Calculated properties

Compound; Space group; Case; Method; Remark; ΔE_sub [eV]
Ni2SbTe3; P-3m1; Mn substituting for Ni (next to 6 Te), 1 in 12; LDA; doubtful: it includes the strain energy of another functional's geometry; 0.52